[DFT (r2SCAN)] ThFe₄P₁₂ in #204, neutral P vacancy defect (Vac_P), 34-atom cell: average outward displacement of the defect's nearest neighbors = 0.020 Å, maximum displacement of a host atom from its unrelaxed position = 0.126 Å
[DFT (PBEsol)] Co₅Ga₄Al in #123, (101)-oriented surface, 8.3 Å film: magnetic moment per atom = 0.20 μB per atom
[optB88-vdW] Na₃Ca₃AlSb₄ in #186: calculated widest gap in the density of states around EF = 0.517 eV, calculated energy gap between occupied and unoccupied states = 0.517 eV
[optB88-vdW] Pd₇InSb₂ in #139, (100)-oriented surface, 4.0 Å film: mean density of states in a window of roughly ±0.2 eV centred on EF = 0.618 states/eV per atom
[hybrid DFT (HSE06)] Pt₃Sn₄ in #12: calculated energy gap = 0.00 eV
[DFT (r2SCAN)] BaMnPtO6 in P312, (11-20) surface, 5.1 Å film: largest local spin magnetic moment μ_spin = 1.588 Bohr magnetons
[DFT (PBEsol)] Mg3Au2Zn in P4/mmm (remark: without LO-TO splitting): highest optical phonon frequency at Γ = 280 1/cm
[DFT (r2SCAN)] Y2PdAg in P4/mmm, neutral Pd vacancy, 32-atom cell: average outward displacement of the defect's nearest neighbors = 0.000 Å, maximum displacement of a host atom from its unrelaxed position = 0.018 Å